Simulation summary

perovskite yttrium chromite (+1.6% strain along the [100] axis, no transverse cell relaxation) was studied in PET-OMat-S (machine-learned potential) (remark: not the ground state), where its strain-induced change in total energy equals 2.840 meV atom⁻¹ and its tension-positive uniaxial stress equals 5.028 GPa.
Within r²SCAN, Hg₂Zn₂SSe₃ (P3m1) (biaxially strained by +2.4% in the (0001) plane) is found to have a strain-induced change in total energy of 8.637 meV atom⁻¹ and an average of the two in-plane principal stresses (tension taken as positive) of 2.268 GPa.
Within PET-OMat-S (machine-learned potential), Al₄CuNi (P3m1) (-3% biaxial (101̄0) strain at constant perpendicular cell length) is found to have a strain-induced change in total energy of 22.46 meV atom⁻¹ and an average of the two in-plane principal stresses (tension taken as positive) of -9.198 GPa.
Within MACE-MPA-0 (machine-learned potential), Co₆Mn₅Si (Immm) (biaxially strained by +1.5% in the (001) plane) is found to have a strain-induced change in total energy of 5.931 meV atom⁻¹ and an average of the two in-plane principal stresses (tension taken as positive) of 5.272 GPa.
MgSc2Fe (P4/mmm) (-2% biaxial strain in the (001) plane) was studied in AM05, where its strain-induced change in total energy equals 5.916 meV atom⁻¹ and its average of the two in-plane principal stresses (tension taken as positive) equals -2.305 GPa.
CrZrSi₄C₆ (Pmm2) (-1% strain applied along the [001] axis) was studied in PET-OMat-S (machine-learned potential), where its strain-induced change in total energy equals 0.745 meV atom⁻¹ and its tension-positive uniaxial stress equals -2.129 GPa.
wurtzite cadmium sulfide (+4.5% shear, axes [0001] and [112̄0]) was studied in PBEsol, where its strain-induced change in total energy equals 2.352 meV atom⁻¹ and its τ equals 0.671 GPa.
Within PET-MAD-S 1.6 (machine-learned potential), Al₃Pt₂ (P3̄m1) (-1% strain applied along the [112̄0] axis) is found to have a strain-induced change in total energy of 0.930 meV atom⁻¹ and a tension-positive uniaxial stress of -1.853 GPa.
Mg₂BaSi₂O₇ (C2/c) (biaxially strained by +3% in the (001) plane) was studied in PBEsol, where its strain-induced change in total energy equals 5.131 meV atom⁻¹ and its average of the two in-plane principal stresses (tension taken as positive) equals 1.831 GPa.
Within SevenNet-0+D3(BJ) (machine-learned potential), Al₃GaAs₂P₂ (Pm) (-4.5% strain along the [010] axis, no transverse cell relaxation) is found to have a strain-induced change in total energy of 17.52 meV atom⁻¹ and a tension-positive uniaxial stress of -5.846 GPa.
Within PET-MAD-S 1.6 (machine-learned potential), thiospinel nickel cobalt sulfide (-3% biaxial (001) strain at constant perpendicular cell length) is found to have a strain-induced change in total energy of 26.39 meV atom⁻¹ and an average of the two in-plane principal stresses (tension taken as positive) of -10.60 GPa.
C18H8N4O2 (C2/m) (+1% uniaxial strain along [100]) was studied in r2SCAN+D3(BJ)-ATM, where its strain-induced change in total energy equals 0.029 meV atom⁻¹ and its tension-positive uniaxial stress equals 0.107 GPa.
Ca2Al2Te5 (P-3m1) (+0.8% biaxial strain in the (0001) plane) was studied in r2SCAN+D3(BJ), where its strain-induced change in total energy equals 0.926 meV atom⁻¹ and its average of the two in-plane principal stresses (tension taken as positive) equals 0.589 GPa.
Within LDA, GaS (gallium(II) sulfide) (R3̄m) (-1.2% strain applied along the [112̄0] axis) is found to have a strain-induced change in total energy of 1.057 meV atom⁻¹, a tension-positive uniaxial stress of -1.297 GPa and a hole effective mass mh* harmonically averaged over directions of 0.363 mₑ.
Within r2SCAN+D3(BJ), Ga₄In₂Te₅Se (Cm) (biaxially strained by -3% in the (010) plane) is found to have a strain-induced change in total energy of 9.923 meV atom⁻¹ and an average of the two in-plane principal stresses (tension taken as positive) of -1.728 GPa.
Within PET-OMat-S (machine-learned potential), ZrTi2Si2 (P4/mbm) (-2% uniaxial strain along [001]) is found to have a strain-induced change in total energy of 2.629 meV atom⁻¹ and a tension-positive uniaxial stress of -2.610 GPa.
Within r²SCAN, CoRhSr₂Si₂ (P4̄m2) (biaxially strained by +3.6% in the (001) plane) (remark: doubtful) is found to have a strain-induced change in total energy of 26.58 meV atom⁻¹.
Within PBEsol, CrBaS₂ (P4/nmm) (biaxially strained by -1.5% in the (001) plane) is found to have a strain-induced change in total energy of 5.742 meV atom⁻¹ and an average of the two in-plane principal stresses (tension taken as positive) of -2.611 GPa.
Within r²SCAN, HgPb₅Se₆ (C2/m) (biaxially strained by -0.75% in the (001) plane) is found to have a strain-induced change in total energy of 0.703 meV atom⁻¹ and an average of the two in-plane principal stresses (tension taken as positive) of -0.506 GPa.
Within r²SCAN, FeSi-type chromium monosilicide (biaxially strained by +3% in the (110) plane) (remark: doubtful) is found to have a strain-induced change in total energy of 28.18 meV atom⁻¹.
hexagonal zinc sulfide (biaxially strained by +3% in the (112̄0) plane) was studied in Stillinger-Weber (force field), where its strain-induced change in total energy equals 10.55 meV atom⁻¹ and its average of the two in-plane principal stresses (tension taken as positive) equals 2.887 GPa.
Within EAM (force field), MoW₉Ta₂ (P3̄m1) (+1.6% biaxial (112̄0) strain at constant perpendicular cell length) is found to have a strain-induced change in total energy of 16.12 meV atom⁻¹ and an average of the two in-plane principal stresses (tension taken as positive) of 9.605 GPa.
CaNaAuGeS4 (C2) (-4.5% biaxial strain in the (010) plane) was studied in PBEsol (remark: doubtful: two programs disagree under PBEsol), where its strain-induced change in total energy equals 25.27 meV atom⁻¹.
Within MACE-MPA-0 (machine-learned potential), TiSi₂O₆ (C2) (+1.8% shear, axes [001] and [010]) is found to have a strain-induced change in total energy of 0.423 meV atom⁻¹ and a τ of 0.492 GPa.
KRbCl₂F₁₂ (R3̄) (biaxially strained by -1% in the (112̄0) plane) was studied in PET-OMat-S (machine-learned potential), where its strain-induced change in total energy equals 0.341 meV atom⁻¹ and its average of the two in-plane principal stresses (tension taken as positive) equals -0.333 GPa.
MgTi2TaO6 (R3) (-0.8% biaxial strain in the (0001) plane) was studied in PBEsol, where its strain-induced change in total energy equals 1.372 meV atom⁻¹ and its average of the two in-plane principal stresses (tension taken as positive) equals -2.457 GPa.
Within PET-MAD-S 1.6 (machine-learned potential), Ta₂Ba₄O₉ (P6₃/m) (-1.2% strain applied along the [11̄00] axis) is found to have a strain-induced change in total energy of 0.730 meV atom⁻¹ and a tension-positive uniaxial stress of -1.131 GPa.
NiAl₃ (nickel trialuminide) (Pmmm) (biaxially strained by +0.8% in the (001) plane) was studied in PET-OMAD-S (machine-learned potential), where its strain-induced change in total energy equals 0.931 meV atom⁻¹ and its average of the two in-plane principal stresses (tension taken as positive) equals 1.352 GPa.
Within PET-MAD-S 1.6+D3(BJ) (machine-learned potential), Al₃B₂Sb₅ (I4̄m2) (biaxially strained by -1.5% in the (001) plane) is found to have a strain-induced change in total energy of 3.977 meV atom⁻¹ and an average of the two in-plane principal stresses (tension taken as positive) of -1.778 GPa.
rock-salt SnSe (Fm-3m) (+0.75% biaxial strain in the (111) plane) was studied in PBEsol, where its strain-induced change in total energy equals 0.685 meV atom⁻¹ and its average of the two in-plane principal stresses (tension taken as positive) equals 0.573 GPa.
Within r²SCAN, y-yttrium disilicate (+1% biaxial (010) strain at constant perpendicular cell length) is found to have a strain-induced change in total energy of 1.620 meV atom⁻¹ and an average of the two in-plane principal stresses (tension taken as positive) of 2.437 GPa.
Within LDA, In₂PtGeO₆ (R3) (+3.6% strain applied along the [0001] axis) is found to have a strain-induced change in total energy of 4.948 meV atom⁻¹ and a tension-positive uniaxial stress of 3.910 GPa.